Compound & Symmetry & Case & Functional & Remark & Result \\
\hline
Al17 B36 Zr1 & R-3m & - & r2SCAN & - & unit-cell parameter a 8.985 Å; unit-cell parameter c 19.93 Å \\
La1 Pd2 Sc1 & P4/mmm & - & OFR2 & - & density of states N(E) averaged over approximately E_F ± 0.2 eV 0.917 states/eV per atom; ⟨v_F⟩ 4.179 10⁵ m/s \\
Cu3 Sr1(10-10) & P63/mmc & 10.8 Å thick & HSE06 & - & workfunction 3.33 eV \\
MgIn2 & C2/c & (001) surface, 20.6 Å film & vdW-DF3-opt2 & - & theoretical bandgap 0.00 eV \\
Cd1 Se1 Te1 Zn1(010) & Cc & 4.3 Å thick & optB88-vdW & - & theoretical bandgap 2.38 eV \\
Co1 Ni3 Ti8 & C2/m & - & r2SCAN & doubtful: a missing or small moment may come from starting with too little spin, or none & E_form -0.27 eV/atom \\
In1 La3 Mg2(101) & P4/mmm & 14.8 Å thick & HSE06 & - & theoretical bandgap 0.00 eV \\
Ge1 Se5 Sn4(100) & I4 & 13.9 Å thick & HISS & - & theoretical E_g^dir 0.723 eV \\